1. Al3InN4 (space group P-43m), neutral Al antisite on the In site (AlIn), 32-atom simulation cell, with respect to the elemental phases: SCAN (remark: doubtful: it includes the strain energy of another functional's geometry) formation energy -3.47 eV
2. Cu2GaAlSe4 (space group I-4), neutral Ga monovacancy (VGa), 40-atom simulation cell, with respect to the elemental phases: r2SCAN+D3(BJ)-ATM (remark: doubtful: it includes the strain energy of another functional's geometry) formation energy 2.82 eV
3. MgCdZnO3 (space group P3m1), neutral Zn monovacancy (VZn), 24-atom simulation cell, with respect to the elemental phases: PBE+D3 (remark: doubtful: it includes the strain energy of another functional's geometry) formation energy 5.49 eV
4. tetragonal gamma-lithium aluminate, neutral Al self-interstitial (Al_i), 32-atom simulation cell, with respect to the elemental phases: RPBE+D3 (remark: doubtful: it includes the strain energy of another functional's geometry) formation energy 4.88 eV
5. Ga2Al4PAs5 (space group P3m1), neutral Al monovacancy (VAl) (site 4 of 4), 36-atom simulation cell, with respect to the elemental phases: PET-OMAD-S (machine-learned potential) formation energy 3.88 eV
6. MgCdZn2O4 (space group Pm), neutral Mg interstitial, 32-atom cell, from the pure elements: PET-OMat-S (machine-learned potential) formation energy -0.99 eV
7. Si5C3Ge2 (space group Cm), neutral Si vacancy (site 5 of 5), 30-atom cell, from the pure elements: GGA-PBEsol (remark: doubtful: it includes the strain energy of another functional's geometry) formation energy 0.30 eV
8. Ta3NbN4 (space group Cmm2), neutral Nb antisite on the Ta site (NbTa) (site 1 of 2), 32-atom simulation cell, with respect to the elemental phases: GGA-PBEsol (remark: doubtful: it includes the strain energy of another functional's geometry) formation energy -0.04 eV